- amorphous-phase InGaZnO4, O atom (bonded to 2 In and 2 Ga; to 1 In and 2 Ga without the defect; 3.16 Å from the defect) at interstitial H (charge -1; as a hydroxyl; nearest metals In at 2.4 Å, Zn at 2.5 Å, Ga at 2.6 Å, Zn at 2.9 Å and In at 3.0 Å): DFT (r2SCAN) (remark: such values missed their lab check; a learned potential made the glass; the structure isn't a minimum in HSE06; it may ionize in a larger cell; metals trap two of the electrons, and in HSE06 such forms are almost never as stable as charge +1) C_Q(¹⁷O) -2.51 MHz, EFG asymmetry parameter η 0.80